Simulation summary

At the r2SCAN level, tetragonal Zr₂TiNi (space group P4mm) shows a principal component of the electric field gradient at the titanium site of 2.25 ×10²¹ V/m², an EFG asymmetry parameter η at the Ti site of 0.00, a Ti quadrupolar coupling constant CQ (absolute value) of 13.4 MHz, a highest pure quadrupole resonance frequency of titanium of 2.87 MHz, a principal component of the electric field gradient at the nickel site of -2.11 ×10²¹ V/m² and an EFG asymmetry parameter η at the Ni site of 0.00. At the r2SCAN level, Au4In3Si (space group Pmm2) shows a total DOS at the Fermi energy calculated with SOC of 0.28 per eV per atom.